Simulation summary

Formula; Space group; Method; Calculated energy by which the lowest direct gap exceeds the band gap with the DD-RSH-CAM functional [eV]
orthorhombic Ga₂O₃; Fddd, orthorhombic; DD-RSH-CAM with spin-orbit coupling; 0.00
hexagonal YAl(BO₃)₂; P6₃/m, hexagonal; DD-RSH-CAM with spin-orbit coupling; 0.01
InVO4; P3121; DD-RSH-CAM with spin-orbit coupling; 0.04
Si(CN2)2; Pn-3m; DD-RSH-CAM; 0.00
NbO(PO4); P-1; DD-RSH-CAM with spin-orbit coupling; 0.09
tetragonal S; P4/n, tetragonal; DD-RSH-CAM; 0.03
orthorhombic Na₄CdO₃; Imm2, orthorhombic; DD-RSH-CAM with spin-orbit coupling; 0.00
GeO2; Pnma; DD-RSH-CAM with spin-orbit coupling; 0.19